[r²SCAN] amorphous In-Ga-Zn oxide (In:Ga:Zn = 1:1:2), O atom (bonded to 2 In and 1 Zn; to 2 In and 2 Zn without the defect; 3.76 Å from the defect) at interstitial H (charge +1; as a hydroxyl; nearest metals Zn at 2.3 Å, Zn at 2.4 Å, Ga at 2.8 Å, Zn at 3.1 Å and Ga at 3.2 Å) (remark: such values missed their lab check; a learned potential made the glass): quadrupole coupling C_Q of ¹⁷O = -2.50 MHz, field-gradient asymmetry η = 0.78
[rev-vdW-DF2] OH on Mo(321) with 6.3 preadsorbed I atoms per nm², surface cell area 1.11 nm² (remark: this method missed its lab check on clean surfaces): formation energy (against H2O(g) and H2(g)) = -1.18 eV, change in adsorption energy from the clean surface (positive if weaker) = 0.63 eV
[r2SCAN+rVV10] H-covered Ge(110) with one adatom bound to each topmost Ge, etch step (*Ge)(*GeH)2Ge• + PF5(g) → (*Ge)(*GeH)2GeF + PF4(g) (the dangling bond taking F from PF5), 1.36 nm² surface cell (remark: this method missed its lab check on barriers; a state is metallic, and so sensitive to the k-mesh; semilocal DFT tends to lower or remove radicals' barriers): activation barrier (from the adsorbed state) = 0.78 eV, overall barrier (largest rise from any state to a later one, desorption included) = 0.99 eV
[HSE06-D3(BJ)//r2SCAN+rVV10] amorphous SiO2 surface with 1.4 free OH/nm², etch step (*O)2SiF2 + HF(g) + NH3(g) → (*O)SiF3 + *OH + NH3(g) (HF breaking the Si-O back bond, with NH3 as the proton's relay; once the site has reacted with 1 HF), fourfold-coordinated Si, initially 1.58/1.58 Å from its F neighbors and 1.59/1.61 Å from its O neighbors, 1.59 Å bond dissociates, 1.45 nm² simulation cell (remark: not checked against measurements; one patch of a glass that a learned potential made; one site of one small amorphous model; the surface is metastable, as it has a lower form): co-adsorption energy of both molecules before reaction (negative if bound) = -1.26 eV